Computed values

## TiFeLaPbO6 in F-43m, #216
SCAN results
remark: doubtful: the run may have ended in a false, metastable or unconverged electronic or spin state
D(E) averaged from about 0.2 eV below to about 0.2 eV above EF: 0.655 states/eV per atom
spin polarisation of the electronic states near the Fermi level: -43.27 %
largest on-site spin moment: 2.008 μ_B

## GaNi6Si in P4/mmm, #123, -1% uniaxial strain along [110]
WC results
D(E) averaged from about 0.2 eV below to about 0.2 eV above EF: 0.920 states/eV per atom

## WIn6SSe4, ultrathin sheet
PBE+D3(BJ) results
D(E) averaged from about 0.2 eV below to about 0.2 eV above EF: 0.458 states/eV per atom

## Ni5Fe in P-3m1, #164, +1.2% uniaxial strain along [0001]
GGA-PBE results
D(E) averaged from about 0.2 eV below to about 0.2 eV above EF: 1.375 states/eV per atom
spin polarisation of the electronic states near the Fermi level: -74.46 %
largest on-site spin moment: 2.528 μ_B
strain energy: 1.430 meV/atom
uniaxial stress (tension positive): 3.709 GPa

## SnMgLi2Y2 in P3m1, #156, on the lattice of Y2Ag2MgSn
GGA-PBEsol results
D(E) averaged from about 0.2 eV below to about 0.2 eV above EF: 0.891 states/eV per atom

## Hf5Sc in P-62m, #189
rSCAN results
D(E) averaged from about 0.2 eV below to about 0.2 eV above EF: 0.627 states/eV per atom

## MAX-phase GaMo2C, -2.4% uniaxial strain along [1-100]
BLYP results
D(E) averaged from about 0.2 eV below to about 0.2 eV above EF: 0.552 states/eV per atom

## TaLi2O2 in P-3m1, #164, +3% shear strain between [010] and [100]
GGA-PBEsol results
remark: doubtful
D(E) averaged from about 0.2 eV below to about 0.2 eV above EF: 0.157 states/eV per atom